Calculated properties

- amorphous Ga-Zn mixed oxide with a molar Ga-to-Zn ratio of 1:2, Zn atom (neighbours O at 1.93, 2.00 and 2.01 Å; H at 1.82 Å; nearest metal Ga at 2.92 Å; 1.56 Å from the defect) at an O vacancy holding one H (charge 0; as H on metal; the missing O was bonded to 2 Ga and 1 Zn; nearest metals Zn at 1.6 Å, Ga at 2.0 Å, Ga at 2.6 Å, Ga at 3.2 Å and Zn at 3.2 Å): HSE06 on r2SCAN geometries (remark: not checked against measurements; a learned potential made the glass; it may ionize in a larger cell; the isotropic part lacks core polarization; this form is never the stable one in HSE06) A_iso(⁶⁷Zn) 18.9 MHz, smallest-magnitude principal component of the zinc-67 hyperfine interaction 18.1 MHz, principal ⁶⁷Zn HFCC (middle in magnitude) 18.4 MHz, ⁶⁷Zn hyperfine principal value (largest in magnitude) 20.2 MHz
- amorphous Ga-Zn mixed oxide with a molar Ga-to-Zn ratio of 1:5, Zn atom (neighbours O at 1.87 and 1.99 Å; nearest metal Zn at 2.98 Å; 3.3 Å from the defect) with the most spin in its sphere at an O vacancy holding one H (charge 0; as H on metal; the missing O was bonded to 2 Ga and 1 Zn; nearest metals Ga at 1.7 Å, Zn at 2.0 Å, Ga at 2.9 Å, Zn at 3.0 Å and Zn at 3.3 Å): LAK on r2SCAN geometries (remark: not checked against measurements; a learned potential made the glass; it may ionize in a larger cell; the isotropic part lacks core polarization; this form is never the stable one in HSE06) A_iso(⁶⁷Zn) 656 MHz, smallest-magnitude principal component of the zinc-67 hyperfine interaction 647 MHz, principal ⁶⁷Zn HFCC (middle in magnitude) 647 MHz, ⁶⁷Zn hyperfine principal value (largest in magnitude) 674 MHz
- amorphous In-Zn mixed oxide with a molar In-to-Zn ratio of 1:5, Zn atom (neighbours O at 1.93, 1.93 and 2.08 Å; nearest metal Zn at 2.47 Å; 2.16 Å from the defect) with the most spin in its sphere at an O vacancy holding one H (charge 0; as H on metal; the missing O was bonded to 1 In and 3 Zn; nearest metals Zn at 1.7 Å, Zn at 2.0 Å, Zn at 2.2 Å, In at 2.7 Å and Zn at 3.2 Å): DFT (r2SCAN) (remark: not checked against measurements; a learned potential made the glass; the isotropic part lacks core polarization) A_iso(⁶⁷Zn) 309 MHz, smallest-magnitude principal component of the zinc-67 hyperfine interaction 296 MHz, principal ⁶⁷Zn HFCC (middle in magnitude) 297 MHz, ⁶⁷Zn hyperfine principal value (largest in magnitude) 333 MHz
- amorphous Ga-Zn mixed oxide with a molar Ga-to-Zn ratio of 1:1, Zn atom (neighbours O at 1.93, 1.95 and 1.99 Å; nearest metal Zn at 2.89 Å; 1.74 Å from the defect) at an O vacancy with one H 3.2 Å away (charge 0; as H on metal; the missing O was bonded to 2 Ga and 1 Zn; the metals nearest to the vacant site are Ga at 1.6 Å, Zn at 1.7 Å, Zn at 2.6 Å, Ga at 3.1 Å and Ga at 3.2 Å): LAK on r2SCAN geometries (remark: not checked against measurements; a learned potential made the glass; the isotropic part lacks core polarization; this form is never the stable one in HSE06) A_iso(⁶⁷Zn) 106 MHz, smallest-magnitude principal component of the zinc-67 hyperfine interaction 95.0 MHz, principal ⁶⁷Zn HFCC (middle in magnitude) 99.0 MHz, ⁶⁷Zn hyperfine principal value (largest in magnitude) 125 MHz
- amorphous Ga-Zn oxide (Ga:Zn = 2:1), Zn atom (neighbours O at 1.91, 2.00 and 2.02 Å; nearest metal Ga at 2.70 Å; 3.17 Å from the defect) at an O vacancy holding one H (charge 0; as H on metal; the missing O was bonded to 2 Ga and 1 Zn; nearest metals Ga at 1.8 Å, Zn at 2.0 Å, Ga at 2.4 Å, Ga at 2.6 Å and Zn at 3.2 Å): DFT (r2SCAN) (remark: not checked against measurements; a learned potential made the glass; it may ionize in a larger cell; the isotropic part lacks core polarization; this form is never the stable one in HSE06) A_iso(⁶⁷Zn) 156 MHz, smallest-magnitude principal component of the zinc-67 hyperfine interaction 146 MHz, principal ⁶⁷Zn HFCC (middle in magnitude) 150 MHz, ⁶⁷Zn hyperfine principal value (largest in magnitude) 174 MHz